Simulation summary

aqueous [Fe(C2H4NO2)3], distorted octahedral, sextet, ligand bound by 3 amine N and 3 carboxyl O; ligand, in any protonation state: glycinate | ωB97M-V/SMD//B3LYP-D4 with no outer waters | smallest Wiberg index between iron and a coordinated carboxyl oxygen: 0.30 | Fe–O(ligand carboxyl) Wiberg bond order (max.): 0.32 | minimum Wiberg bond index between Fe and the ligand's amino N: 0.24 | max. Wiberg bond order Fe···N (ligand amine): 0.25